Relaxed structures from a DFT study of these cases:
- P on Si's site with added H near the interface of Si3N4 on Si(001)
- P on Si's site near the interface of Si3N4 on Si(001)

They can include metastable forms and reference structures, such as a clean host or a free molecule. Learned potentials proposed many of the starting structures, and made any amorphous part.

A periodic cell (H19N72PSi162, charge +1, net moment 1 μB), relaxed in r2SCAN:
254
Lattice="11.5491 0 0 0 11.5491 0 0.5542 0.4135 28.1478" pbc="T T T"
N 6.867 3.51 0.03
Si 6.565 8.941 0.03
N 11.405 5.015 0.098
N 6.564 10.629 0.122
H 0.095 5.987 0.258
N 4.041 3.914 0.463
N 4.16 0.216 0.571
Si 9.718 0.45 0.789
Si 9.92 4.545 0.97
Si 9.719 8.461 0.962
Si 2.483 3.442 1.138
Si 5.643 3.776 1.208
Si 2.552 11.506 1.228
Si 2.816 7.707 1.314
Si 5.648 11.4 1.406
Si 5.213 7.822 1.535
Si 9.964 2.356 2.212
Si 2.126 5.643 2.325
Si 9.766 6.379 2.364
Si 5.885 5.788 2.483
Si 9.628 10.198 2.476
Si 5.992 1.893 2.582
Si 2.164 9.62 2.562
Si 2.267 1.787 2.7
Si 5.713 9.666 2.923
Si 8.04 2.137 3.727
Si 0.182 6.029 3.678
Si 7.866 6.023 3.748
Si 0.097 9.864 3.749
Si 0.199 2.134 3.778
Si 3.971 5.741 3.862
Si 7.823 9.832 3.944
Si 4.138 1.901 4.059
Si 3.835 9.714 4.211
Si 0.18 4.092 5.1
Si 7.923 4.061 5.105
Si 0.165 7.9 5.109
Si 0.163 0.205 5.175
Si 7.894 0.242 5.237
Si 7.829 7.859 5.209
Si 4.048 3.906 5.289
Si 3.967 7.668 5.283
Si 3.991 0.089 5.506
Si 2.064 4.007 6.546
Si 9.822 4.034 6.5
Si 9.792 7.793 6.495
Si 9.831 0.167 6.607
Si 6.017 4.02 6.551
Si 2.031 7.783 6.557
Si 5.926 7.823 6.592
Si 1.981 0.19 6.699
Si 6.006 0.176 6.687
Si 9.804 2.143 7.921
Si 2.065 5.904 7.946
Si 9.797 5.92 7.923
Si 2.095 9.698 7.904
Si 9.763 9.692 7.88
Si 2.042 2.147 7.992
Si 5.973 2.142 7.975
Si 5.964 5.92 7.951
Si 5.966 9.746 7.967
P 11.706 9.341 9.071
Si 4.01 2.163 9.296
Si 7.902 2.154 9.315
Si 11.684 2.252 9.337
Si 7.879 5.939 9.306
Si 11.709 5.906 9.301
Si 4.01 5.95 9.28
Si 4.005 9.77 9.325
Si 7.886 9.729 9.356
H 0.209 10.733 9.914
Si 4.015 0.2 10.595
Si 7.894 0.192 10.598
Si 3.999 4.076 10.685
Si 7.875 4.068 10.718
Si 11.723 7.745 10.726
Si 4.019 7.838 10.696
Si 7.859 7.807 10.737
Si 11.716 4.105 10.765
Si 11.722 0.519 10.856
Si 5.951 0.228 11.922
Si 2.157 0.269 12.026
Si 5.912 4.093 12.048
Si 9.755 11.714 12.019
Si 2.119 4.106 12.106
Si 9.789 4.092 12.096
Si 5.913 7.834 12.108
Si 9.784 7.815 12.094
Si 2.123 7.869 12.108
Si 5.881 2.137 13.317
Si 9.79 2.102 13.306
Si 2.065 9.882 13.338
Si 5.975 9.879 13.278
Si 2.17 2.158 13.407
Si 9.803 9.776 13.363
Si 5.878 5.921 13.565
Si 9.808 5.943 13.59
Si 2.134 5.962 13.601
Si 7.837 2.048 14.553
Si 11.729 2.042 14.608
Si 4.046 10.037 14.575
Si 7.861 9.752 14.679
Si 11.707 9.794 14.727
Si 4.048 2.226 14.824
Si 7.811 5.869 14.92
Si 11.761 5.944 14.992
Si 4.026 5.951 15.121
Si 7.852 11.734 15.928
Si 4.123 8.241 15.982
Si 11.641 11.743 16.032
Si 4.016 0.295 16.133
Si 7.867 3.771 16.09
Si 11.722 3.81 16.107
Si 7.773 7.884 16.151
Si 11.841 7.993 16.254
Si 4.006 3.833 16.598
H 9.612 9.802 17.13
Si 9.681 0.694 17.294
Si 9.799 3.171 17.288
Si 9.742 8.314 17.314
Si 2.362 8.692 17.406
Si 6.033 11.713 17.395
Si 1.995 11.799 17.407
Si 5.911 8.545 17.475
Si 6.178 3.24 17.656
Si 1.815 3.322 17.741
N 6.081 10.146 18.189
N 2.111 10.258 18.262
N 6.286 1.567 18.452
N 1.633 1.653 18.483
N 2.773 7.441 18.55
N 5.658 7.384 18.74
H 6.388 6.678 18.81
N 9.814 4.011 18.875
N 1.345 4.538 18.943
H 11.588 7.187 18.903
H 6.81 10.109 18.914
N 6.66 4.352 18.954
N 4.027 5.106 19.439
Si 4.184 6.84 19.413
N 11.133 9.897 19.44
Si 9.928 11.162 19.411
Si 1.358 7.339 19.547
Si 9.824 8.72 19.622
Si 8.236 4.077 19.676
Si 11.341 4.258 19.763
Si 1.245 10.157 19.798
Si 0.789 1.375 20.055
N 8.75 10.083 20.128
N 10.674 0.879 20.226
Si 6.428 1.693 20.218
Si 5.379 4.311 20.198
Si 2.48 4.9 20.27
H 10.053 1.66 20.411
N 7.838 2.623 20.61
N 1.637 8.74 20.553
N 5.117 2.712 20.701
N 0.514 2.934 20.657
N 1.753 6.339 20.823
N 1.596 11.542 20.81
H 4.011 10.261 20.867
N 9.301 7.762 20.987
H 6.13 8.658 21.044
N 8.403 5.051 21.092
N 4.165 7.18 21.187
N 10.962 5.072 21.273
N 6.002 0.563 21.5
Si 2.587 7.734 21.533
H 6.527 5.802 21.613
Si 8.352 9.215 21.605
N 5.79 5.11 21.674
Si 9.605 6.153 21.686
N 6.627 9.217 21.737
N 3.101 4.379 21.816
N 3.996 10.397 21.88
Si 11.258 3.49 22.046
Si 8.31 3.589 21.995
Si 4.895 1.797 22.154
Si 4.293 5.711 22.219
Si 2.662 11.476 22.231
Si 5.708 10.572 22.288
N 3.181 1.578 22.36
N 9.794 2.775 22.379
H 11.601 8.766 22.493
Si 2.514 3.108 22.835
H 11.032 11.568 22.798
N 11.315 7.968 23.048
N 2.419 8.078 23.119
N 0.83 3.038 23.216
N 8.971 9.535 23.234
N 9.296 6.414 23.42
N 7.999 3.803 23.706
N 5.449 2.03 23.813
Si 9.826 8.079 23.831
N 2.107 10.837 23.807
N 10.899 11.518 23.808
N 8.23 0.938 23.855
Si 9.113 2.408 23.901
N 4.223 5.947 23.924
Si 1.112 7.427 23.934
N 6.059 10.82 23.999
N 1.363 5.784 24.092
H 4.442 7.916 24.243
Si 9.236 11.076 24.176
Si 2.677 9.246 24.32
Si 6.596 0.878 24.44
N 3.089 3.525 24.376
H 0.598 5.271 24.518
Si 8.396 5.321 24.477
Si 2.829 5.199 24.749
N 4.31 8.818 24.692
Si 11.991 2.737 24.837
Si 0.806 11.534 24.771
N 7.048 6.294 24.888
Si 5.5 5.633 25.021
N 10.284 2.503 25.071
Si 4.473 2.79 25.066
N 1.414 8.428 25.329
Si 5.566 9.765 25.282
N 1.299 1.479 25.531
N 10.106 8.388 25.555
N 5.247 4.131 25.792
N 11.952 4.078 25.901
N 8.818 10.83 25.855
N 9.117 4.877 26.011
N 11.892 10.707 26.144
N 6.584 1.001 26.186
Si 10.312 3.716 26.247
N 3.931 1.724 26.312
N 6.991 8.831 26.283
Si 11.671 9.029 26.26
Si 6.774 7.066 26.446
Si 8.829 9.217 26.351
N 2.819 5.329 26.491
N 4.76 10.57 26.523
N 5.199 6.51 26.577
Si 2.312 1.708 26.934
Si 5.043 0.627 26.994
H 4.04 10.031 26.986
Si 8.008 11.93 27.026
Si 4.448 5.051 27.071
Si 1.42 4.566 27.159
H 10.268 3.252 27.632
Si 8.583 5.07 27.677
N 7.792 6.571 27.696
Si 12.004 11.067 27.82
N 9.037 1.323 27.899
N 2.057 3.169 27.938
H 2.986 8.308 28.033
N 11.61 9.24 28.03
N 2.042 11.873 27.99
H 7.765 2.957 28.116
H 8.393 7.299 28.072
N 8.847 8.991 28.062

A periodic cell (H19N72PSi162, charge +1, net moment 1 μB), relaxed in r2SCAN:
254
Lattice="11.5491 0 0 0 11.5491 0 0.5542 0.4135 28.1478" pbc="T T T"
N 6.864 3.527 0.041
Si 6.562 8.948 0.032
N 11.406 5.025 0.098
N 6.562 10.637 0.126
H 0.095 5.997 0.253
N 4.039 3.931 0.466
N 4.158 0.222 0.573
Si 9.715 0.461 0.789
Si 9.921 4.559 0.973
Si 9.716 8.47 0.965
Si 2.481 3.455 1.139
Si 5.638 3.796 1.217
Si 2.549 11.516 1.23
Si 2.813 7.719 1.316
Si 5.646 11.411 1.408
Si 5.209 7.833 1.537
Si 9.963 2.37 2.21
Si 2.125 5.659 2.333
Si 9.767 6.393 2.37
Si 5.88 5.812 2.509
Si 9.626 10.21 2.477
Si 5.988 1.908 2.583
Si 2.159 9.631 2.564
Si 2.264 1.802 2.699
Si 5.709 9.673 2.927
Si 8.034 2.161 3.723
Si 0.185 6.053 3.687
Si 0.199 2.154 3.776
Si 7.873 6.051 3.767
Si 0.094 9.884 3.752
Si 3.957 5.772 3.885
Si 7.819 9.848 3.946
Si 4.134 1.924 4.058
Si 3.828 9.732 4.213
Si 0.182 4.111 5.1
Si 7.927 4.08 5.111
Si 0.173 7.926 5.12
Si 0.163 0.228 5.172
Si 7.88 0.264 5.223
Si 7.846 7.891 5.238
Si 4.051 3.925 5.292
Si 3.944 7.706 5.32
Si 3.988 0.105 5.502
Si 2.067 4.036 6.544
Si 9.829 4.061 6.505
Si 9.823 7.841 6.53
Si 9.817 0.201 6.581
Si 6.02 4.033 6.554
Si 5.923 7.837 6.599
Si 1.998 7.859 6.622
Si 1.979 0.212 6.697
Si 5.998 0.187 6.686
Si 9.804 2.16 7.912
Si 2.071 5.928 7.946
Si 9.807 5.944 7.931
Si 9.739 9.77 7.885
Si 2.051 2.17 7.976
Si 5.976 2.151 7.975
Si 5.969 5.929 7.955
Si 2.064 9.778 7.971
Si 5.944 9.755 7.965
Si 4.012 2.162 9.293
Si 7.905 2.155 9.315
Si 11.693 2.17 9.321
Si 7.886 5.946 9.31
Si 11.723 5.914 9.306
Si 4.014 5.956 9.284
Si 7.852 9.739 9.33
Si 3.996 9.776 9.317
P 11.377 9.744 9.582
H 10.18 9.732 10.44
Si 4.036 0.192 10.59
Si 7.902 0.189 10.595
Si 11.724 0.246 10.672
Si 4.001 4.073 10.682
Si 7.879 4.068 10.716
Si 4.033 7.843 10.695
Si 7.884 7.815 10.733
Si 11.717 4.065 10.757
Si 11.75 7.732 10.788
Si 5.962 0.222 11.924
Si 2.135 0.196 11.96
Si 5.915 4.087 12.045
Si 9.791 11.701 11.991
Si 2.117 4.08 12.099
Si 9.791 4.079 12.096
Si 2.156 7.833 12.131
Si 5.932 7.83 12.102
Si 9.796 7.767 12.129
Si 5.883 2.127 13.312
Si 9.801 2.08 13.288
Si 2.078 9.855 13.34
Si 5.984 9.87 13.277
Si 2.141 2.103 13.355
Si 9.811 9.762 13.354
Si 2.14 5.925 13.609
Si 5.884 5.913 13.562
Si 9.8 5.909 13.614
Si 7.845 2.025 14.539
Si 11.728 2.025 14.602
Si 4.056 10.021 14.577
Si 7.87 9.738 14.675
Si 11.712 9.78 14.724
Si 4.026 2.19 14.791
Si 7.805 5.844 14.931
Si 11.764 5.926 14.998
Si 4.03 5.928 15.12
Si 7.856 11.718 15.924
Si 4.123 8.222 15.979
Si 11.644 11.728 16.027
Si 4.017 0.28 16.129
Si 7.869 3.744 16.086
Si 11.726 3.792 16.103
Si 7.777 7.869 16.149
Si 11.843 7.979 16.254
Si 3.999 3.804 16.575
H 9.615 9.789 17.127
Si 9.685 0.68 17.291
Si 9.802 3.155 17.285
Si 9.744 8.302 17.314
Si 2.363 8.682 17.404
Si 6.035 11.699 17.392
Si 1.995 11.788 17.406
Si 5.912 8.53 17.471
Si 6.178 3.217 17.649
Si 1.815 3.31 17.739
N 6.077 10.132 18.183
N 2.111 10.248 18.261
N 6.287 1.549 18.453
N 1.633 1.641 18.482
N 2.775 7.433 18.55
N 5.661 7.373 18.74
H 6.389 6.667 18.81
N 9.814 3.999 18.87
N 6.657 4.336 18.944
N 1.346 4.527 18.94
H 11.589 7.179 18.902
H 6.801 10.096 18.913
N 4.026 5.098 19.435
Si 4.185 6.832 19.411
N 11.132 9.89 19.442
Si 9.928 11.155 19.41
Si 1.359 7.331 19.546
Si 9.823 8.714 19.621
Si 8.235 4.067 19.671
Si 11.34 4.25 19.76
Si 1.245 10.149 19.797
Si 0.788 1.367 20.055
N 8.749 10.077 20.127
N 10.673 0.872 20.226
Si 6.427 1.683 20.218
Si 5.378 4.301 20.19
Si 2.48 4.892 20.267
H 10.052 1.653 20.41
N 7.836 2.617 20.61
N 1.638 8.732 20.552
N 5.115 2.703 20.696
N 0.514 2.927 20.657
N 1.754 6.331 20.822
N 1.595 11.535 20.81
H 4.009 10.252 20.871
N 9.3 7.758 20.987
N 8.401 5.046 21.085
H 6.127 8.65 21.051
N 4.165 7.173 21.185
N 10.96 5.067 21.269
N 6.001 0.558 21.503
Si 2.588 7.726 21.534
H 6.528 5.792 21.606
Si 8.351 9.212 21.604
N 5.791 5.101 21.667
Si 9.603 6.148 21.683
N 6.626 9.213 21.739
N 3.102 4.372 21.814
N 3.994 10.393 21.883
Si 11.256 3.486 22.045
Si 8.307 3.586 21.993
Si 4.893 1.793 22.153
Si 4.295 5.703 22.215
Si 2.661 11.472 22.231
Si 5.707 10.569 22.291
N 3.178 1.574 22.361
N 9.792 2.774 22.38
H 11.6 8.768 22.493
Si 2.513 3.105 22.835
H 11.031 11.567 22.799
N 11.313 7.969 23.049
N 2.418 8.077 23.119
N 0.828 3.038 23.216
N 8.97 9.535 23.233
N 9.296 6.412 23.419
N 7.997 3.804 23.705
N 5.447 2.031 23.813
Si 9.824 8.079 23.83
N 2.105 10.837 23.808
N 10.898 11.52 23.809
N 8.228 0.939 23.855
Si 9.111 2.409 23.901
N 4.224 5.945 23.919
Si 1.11 7.427 23.933
N 6.057 10.82 24.001
N 1.363 5.784 24.088
H 4.442 7.919 24.244
Si 9.234 11.077 24.176
Si 2.675 9.245 24.32
Si 6.593 0.879 24.44
N 3.087 3.526 24.376
H 0.598 5.27 24.515
Si 8.394 5.322 24.477
Si 2.829 5.2 24.745
N 4.308 8.819 24.696
Si 11.988 2.741 24.838
Si 0.805 11.537 24.771
N 7.047 6.298 24.887
Si 5.5 5.636 25.019
N 10.281 2.507 25.073
Si 4.473 2.793 25.066
N 1.411 8.429 25.33
Si 5.563 9.768 25.285
N 1.297 1.483 25.532
N 10.103 8.391 25.556
N 5.245 4.134 25.793
N 11.949 4.082 25.901
N 8.817 10.835 25.856
N 9.113 4.879 26.013
N 11.892 10.71 26.145
N 6.581 1.004 26.186
Si 10.308 3.72 26.249
N 3.929 1.728 26.313
N 6.989 8.837 26.285
Si 11.669 9.032 26.261
Si 6.773 7.071 26.444
Si 8.826 9.222 26.352
N 2.817 5.334 26.488
N 4.758 10.574 26.526
N 5.197 6.515 26.573
Si 2.31 1.714 26.934
Si 5.04 0.631 26.996
H 4.034 10.037 26.985
Si 8.006 11.937 27.027
Si 4.446 5.058 27.069
Si 1.418 4.573 27.157
H 10.268 3.26 27.636
Si 8.582 5.08 27.68
N 7.789 6.58 27.696
Si 12.002 11.073 27.82
N 9.033 1.332 27.899
N 2.058 3.178 27.938
H 2.982 8.315 28.035
N 11.607 9.246 28.031
N 2.039 11.881 27.993
H 7.756 2.972 28.129
H 8.39 7.308 28.072
N 8.845 8.998 28.063

A periodic cell (H19N72PSi162, charge +1, net moment 1 μB), relaxed in r2SCAN:
254
Lattice="11.5491 0 0 0 11.5491 0 0.5542 0.4135 28.1478" pbc="T T T"
N 6.867 3.532 0.043
Si 6.565 8.952 0.034
N 11.409 5.028 0.096
N 6.564 10.641 0.125
H 0.102 5.999 0.255
N 4.042 3.939 0.471
N 4.162 0.226 0.574
Si 9.719 0.463 0.79
Si 9.925 4.562 0.973
Si 9.719 8.474 0.967
Si 2.483 3.461 1.141
Si 5.643 3.803 1.222
Si 2.553 11.522 1.232
Si 2.817 7.728 1.32
Si 5.651 11.416 1.409
Si 5.213 7.84 1.541
Si 9.967 2.374 2.212
Si 2.124 5.668 2.336
Si 9.769 6.397 2.37
Si 5.886 5.821 2.515
Si 9.631 10.213 2.479
Si 5.993 1.916 2.585
Si 2.165 9.64 2.569
Si 2.268 1.808 2.703
Si 5.718 9.681 2.929
Si 8.042 2.165 3.728
Si 0.183 6.063 3.692
Si 0.201 2.159 3.78
Si 7.881 6.063 3.776
Si 0.099 9.891 3.758
Si 3.958 5.784 3.885
Si 7.828 9.855 3.95
Si 4.14 1.933 4.06
Si 3.838 9.741 4.213
Si 0.181 4.119 5.103
Si 7.928 4.088 5.112
Si 0.166 7.936 5.132
Si 0.166 0.233 5.181
Si 7.893 0.269 5.233
Si 4.047 3.938 5.294
Si 3.944 7.713 5.319
Si 7.857 7.904 5.251
Si 4.001 0.119 5.498
Si 2.062 4.045 6.55
Si 9.827 4.073 6.509
Si 9.826 0.2 6.603
Si 6.018 4.044 6.553
Si 2.006 7.849 6.613
Si 5.926 7.841 6.593
Si 9.826 7.87 6.564
Si 1.999 0.219 6.688
Si 6.009 0.193 6.684
Si 9.804 2.171 7.914
Si 9.804 5.957 7.937
Si 2.05 2.172 7.975
Si 5.969 2.16 7.968
Si 2.059 5.937 7.958
Si 5.967 5.94 7.958
Si 2.063 9.778 7.973
Si 5.971 9.755 7.957
Si 9.811 9.792 7.967
Si 4.01 2.167 9.293
Si 7.895 2.191 9.306
Si 11.693 2.18 9.322
Si 4.01 5.962 9.285
Si 7.883 5.972 9.316
Si 11.709 5.952 9.32
P 0.185 9.773 9.344
Si 4.021 9.777 9.316
Si 7.871 9.768 9.361
Si 0.21 0.203 10.611
Si 4.021 0.194 10.586
Si 7.821 0.235 10.584
Si 3.998 4.078 10.682
Si 7.874 4.09 10.716
Si 4.019 7.847 10.699
Si 11.724 7.843 10.741
Si 11.717 4.08 10.751
Si 7.866 7.839 10.75
H 9.767 10.179 10.923
Si 5.926 0.235 11.941
Si 9.784 11.493 11.871
Si 2.128 0.197 11.959
Si 5.911 4.091 12.047
Si 9.793 4.05 12.085
Si 2.113 4.085 12.097
Si 2.125 7.849 12.116
Si 5.915 7.832 12.109
Si 9.788 7.791 12.122
Si 9.811 2.018 13.228
Si 2.142 2.104 13.349
Si 5.871 2.135 13.321
Si 2.073 9.857 13.343
Si 5.976 9.871 13.283
Si 9.797 9.715 13.439
Si 2.131 5.935 13.598
Si 5.878 5.915 13.564
Si 9.812 5.897 13.586
Si 7.858 1.987 14.505
Si 11.721 1.994 14.577
Si 4.049 10.021 14.581
Si 7.843 9.721 14.71
Si 4.019 2.192 14.797
Si 11.723 9.765 14.75
Si 7.814 5.834 14.914
Si 11.762 5.912 14.99
Si 4.022 5.93 15.116
Si 7.849 11.711 15.93
Si 4.121 8.219 15.981
Si 11.644 11.72 16.034
Si 4.013 0.278 16.131
Si 7.88 3.72 16.056
Si 11.72 3.77 16.083
Si 7.769 7.842 16.164
Si 11.845 7.957 16.265
Si 3.994 3.807 16.575
H 9.616 9.777 17.118
Si 9.682 0.672 17.291
Si 9.802 3.144 17.279
Si 9.742 8.291 17.316
Si 2.362 8.674 17.408
Si 6.029 11.695 17.392
Si 1.995 11.784 17.409
Si 5.908 8.52 17.476
Si 6.18 3.208 17.637
Si 1.813 3.302 17.733
N 6.08 10.126 18.18
N 2.109 10.242 18.263
N 6.285 1.546 18.451
N 1.634 1.637 18.484
N 2.774 7.429 18.554
N 5.658 7.369 18.748
H 6.386 6.662 18.813
N 9.813 3.992 18.862
N 6.66 4.328 18.931
N 1.342 4.523 18.931
H 11.586 7.173 18.908
H 6.803 10.092 18.911
N 4.024 5.092 19.43
Si 4.182 6.826 19.415
N 11.132 9.886 19.442
Si 9.928 11.151 19.412
Si 1.357 7.325 19.548
Si 9.822 8.711 19.622
Si 8.235 4.062 19.665
Si 11.338 4.245 19.755
Si 1.245 10.143 19.8
Si 0.789 1.364 20.055
N 8.748 10.075 20.127
N 10.675 0.87 20.225
Si 6.426 1.68 20.216
Si 5.379 4.295 20.181
Si 2.478 4.884 20.263
H 10.053 1.65 20.413
N 7.835 2.615 20.606
N 1.635 8.726 20.555
N 5.114 2.699 20.692
N 0.516 2.925 20.655
N 1.753 6.323 20.821
N 1.595 11.531 20.811
H 4.01 10.248 20.872
N 9.299 7.756 20.987
N 8.402 5.044 21.078
H 6.128 8.647 21.054
N 4.163 7.167 21.187
N 10.959 5.064 21.263
N 6.001 0.556 21.502
Si 2.586 7.719 21.536
H 6.529 5.79 21.596
Si 8.352 9.211 21.606
N 5.792 5.098 21.657
Si 9.603 6.146 21.68
N 6.626 9.212 21.74
N 3.103 4.367 21.811
N 3.996 10.391 21.884
Si 11.258 3.485 22.043
Si 8.307 3.585 21.989
Si 4.894 1.792 22.152
Si 4.297 5.696 22.212
Si 2.662 11.469 22.233
Si 5.708 10.568 22.292
N 3.179 1.571 22.36
N 9.793 2.772 22.376
H 11.603 8.767 22.496
Si 2.514 3.102 22.835
H 11.034 11.563 22.799
N 11.316 7.968 23.05
N 2.42 8.075 23.12
N 0.829 3.038 23.215
N 8.972 9.535 23.233
N 9.297 6.411 23.416
N 7.999 3.804 23.702
N 5.449 2.032 23.811
Si 9.826 8.078 23.831
N 2.107 10.835 23.809
N 10.9 11.52 23.809
N 8.23 0.939 23.853
Si 9.113 2.409 23.899
N 4.228 5.941 23.916
Si 1.111 7.426 23.936
N 6.059 10.82 24.002
N 1.365 5.783 24.088
H 4.447 7.921 24.242
Si 9.237 11.078 24.176
Si 2.677 9.244 24.321
Si 6.596 0.879 24.439
N 3.089 3.524 24.375
H 0.602 5.268 24.517
Si 8.396 5.321 24.475
Si 2.833 5.199 24.744
N 4.31 8.819 24.697
Si 11.99 2.741 24.838
Si 0.807 11.537 24.773
N 7.05 6.299 24.886
Si 5.503 5.636 25.019
N 10.283 2.508 25.07
Si 4.475 2.793 25.066
N 1.413 8.428 25.331
Si 5.565 9.769 25.286
N 1.299 1.483 25.533
N 10.105 8.392 25.556
N 5.247 4.135 25.794
N 11.95 4.082 25.902
N 8.82 10.836 25.856
N 9.114 4.879 26.012
N 11.896 10.711 26.146
N 6.584 1.006 26.185
Si 10.31 3.72 26.248
N 3.932 1.729 26.313
N 6.991 8.839 26.285
Si 11.671 9.033 26.262
Si 6.775 7.073 26.443
Si 8.829 9.224 26.353
N 2.82 5.335 26.486
N 4.76 10.576 26.527
N 5.199 6.517 26.571
Si 2.313 1.716 26.935
Si 5.044 0.633 26.997
H 4.038 10.039 26.989
Si 8.009 11.939 27.027
Si 4.449 5.06 27.07
Si 1.421 4.575 27.156
H 10.267 3.26 27.635
Si 8.586 5.083 27.679
N 7.793 6.583 27.695
Si 12.005 11.075 27.822
N 9.038 1.333 27.899
N 2.062 3.181 27.939
H 2.988 8.326 28.038
N 11.61 9.248 28.032
N 2.043 11.884 27.994
H 7.758 2.977 28.132
H 8.392 7.312 28.072
N 8.848 9.002 28.065
